First-principles data

Cd2HgZnSe4 (space group #8), +0.8% (001) biaxial strain by PET-OMat-S (machine-learned potential) (remark: without LO-TO splitting) => top zone-centre optical mode 189 cm^-1